Q: What does r²SCAN with spin–orbit coupling give for Rb2Be3Se4 in Ibam?
A: The r2SCAN+SOC band gap is 3.36 eV.

Task: estimate the r²SCAN with spin–orbit coupling result for cesium tin bromide (Cs$_4$SnBr$_6$) in R$\bar{3}$c.
Answer: r2SCAN+SOC band gap 3.52 eV

Task: estimate the r²SCAN with spin–orbit coupling result for KIBr$_4$ in I4/mcm.
Answer: r2SCAN+SOC band gap 1.89 eV

Task: estimate the r²SCAN with spin–orbit coupling result for lithium magnesium scandium sulfide (LiMg$_2$ScS$_4$) in P2/m.
Answer: r2SCAN+SOC band gap 1.69 eV

Q: What does r²SCAN with spin–orbit coupling give for (N$_2$H$_6$)(C$_2$O$_2$N$_8$) in P$\bar{1}$?
A: The r2SCAN+SOC band gap is 3.50 eV.

Task: estimate the r²SCAN with spin–orbit coupling result for AgPSe$_4$ in P$\bar{1}$.
Answer: r2SCAN+SOC band gap 0.61 eV

Task: estimate the r²SCAN with spin–orbit coupling result for strontium zinc fluoride (SrZnF$_4$) in I4/mcm.
Answer: r2SCAN+SOC band gap 5.15 eV

Q: What does r²SCAN with spin–orbit coupling give for NaCdP in Pnma?
A: The r2SCAN+SOC band gap is 0.65 eV.